DFT results

## TiO2 (C2221)
PBE results
lowest optical-branch frequency at the BZ center (negative for an imaginary mode): 14.93 cm^-1

## tetragonal manganese iron nitride MnFe7N2 (P4/mmm)
PBE results
lattice parameter along the a axis: 3.810 Å
c: 7.576 Å
density ρ: 7.157 g/cm³
mean nearest-neighbour distance: 2.053 Å

## orthorhombic InBiGaAlSb4 (Aem2)
PET-OMat-S (machine-learned potential) results
atomic volume: 35.3 Å3/atom

## Al6P5As (Cm)
optB88-vdW results
calculated energy gap: 1.61 eV

## hexagonal magnesium zinc selenide Mg3ZnSe4 (P-6m2)
HSE06@PBE results
calculated minimum direct band gap: 1.566 eV

## orthorhombic Zr3SiO8 (Pmm2), on the lattice of Zr3TiO8
PBEsol results
mean nearest-neighbour distance: 1.917 Å
avg. NN distance at the Si site (4 neighbors): 1.813 Å

## rhombohedral lutetium yttrium aluminum oxide LuYAl2O6 (R32), +1.5% biaxial strain in the (10-10) plane
PBEsol results
remark: doubtful: the cells may differ in a second way, such as a distortion that only some of them made, so their differences needn't come from the stated change
density ρ: 6.776 g/cm³
mean nearest-neighbour distance: 1.951 Å
shortest Al nearest-neighbour distance: 1.868 Å
maximum first-shell Al–neighbour separation r_max: 1.923 Å
ε_⊥ (normal to the (10-10) plane): -1.190 %

## orthorhombic MgSiN2 (Pna2_1), +2.4% shear strain between [001] and [010]
WC results
effective mass of electrons: 0.35 m_0

## CsCl-type InBi
PBE results
electronic density of states near the Fermi level (within about 0.2 eV): 0.579 states/eV per atom
average Fermi velocity: 11.13 10⁵ m/s

## WMo3Se8 (P-6m2)
GFN1-xTB (tight binding) results
remark: doubtful: it relaxed to a cell whose proportions differ from the given one's by over 8%
effective mass of electrons: 0.99 m_0

## hexagonal tungsten molybdenum nitride W2Mo3N5 (P-6m2), +0.8% biaxial strain in the (0001) plane
PBEsol results
ε_⊥ (normal to the (0001) plane): -0.538 %

## tetragonal barium aluminum niobium oxide Ba2AlNbO6 (P4/mmm)
PBE results
density ρ: 6.172 g/cm³
mean nearest-neighbour distance: 2.148 Å
lattice parameter along the a axis: 4.037 Å
c: 8.097 Å
avg. NN distance at the Al site (6 neighbors): 2.036 Å